MgNi2O3 [P-3m1] ((0001)-plane biaxial strain: -3%, cell clamped out of plane) was studied in PET-OMat-S (machine-learned potential), where its lowest zone-center optical phonon frequency (negative if imaginary) equals 175.9 1/cm.

Ge4SSe2Te [Pm] ((001)-plane biaxial strain: +2.25%, cell clamped out of plane) was studied in rVV10, where its lowest zone-center optical phonon frequency (negative if imaginary) equals 21.04 1/cm.

fluorite-type nickel disilicide (under uniaxial strain of +3% in the [001] direction) was studied in PET-MAD-S 1.6 (machine-learned potential), where its lowest zone-center optical phonon frequency (negative if imaginary) equals 292.0 1/cm.

Within LDA, a freestanding sheet of ordered In0.5Ga0.5S is found to have a lowest zone-center optical phonon frequency (negative if imaginary) of 55.27 1/cm.

Within MACE-MPA-0 (machine-learned potential), a freestanding sheet of BiSbSeTe2 (+3.2% in-plane uniaxial strain perpendicular to the shortest lattice vector, other dimensions fixed) is found to have a lowest zone-center optical phonon frequency (negative if imaginary) of 37.47 1/cm.

Within PBE+D3(BJ), HfSSe [P3m1] ((0001) in-plane biaxial strain of +2%) is found to have a lowest zone-center optical phonon frequency (negative if imaginary) of 107.1 1/cm.

gamma-gallium selenide [R3m] was studied in vdW-DF-cx, where its lowest zone-center optical phonon frequency (negative if imaginary) equals 57.23 1/cm.

rock-salt thallium bromide [Fm-3m] (under uniaxial strain of +2.4% in the [001] direction) was studied in PBE, where its lowest zone-center optical phonon frequency (negative if imaginary) equals 30.46 1/cm and its average high-frequency dielectric constant equals 4.516. Measurements on unstrained TlBr (CsCl type, Pm-3m) find an electronic permittivity of 5.41.

A freestanding sheet of As2Se3 (arsenic triselenide) (uniaxial strain ε_xx = -0.8%, x ∥ shortest lattice vector) was studied in PBEsol, where its lowest zone-center optical phonon frequency (negative if imaginary) equals 22.54 1/cm.

Within LDA, NiSnCl6 (nickel hexachlorostannate) [R3] is found to have a lowest zone-center optical phonon frequency (negative if imaginary) of 105.6 1/cm.

wurtzite CdTe [P63mc] (+1% biaxial strain in the (0001) plane) was studied in Stillinger-Weber (force field), where its lowest zone-center optical phonon frequency (negative if imaginary) equals 47.55 1/cm.

rock-salt indium nitride [Fm-3m] (under uniaxial strain of +1.5% in the [001] direction) was studied in MACE-MPA-0 (machine-learned potential), where its lowest zone-center optical phonon frequency (negative if imaginary) equals 136.8 1/cm.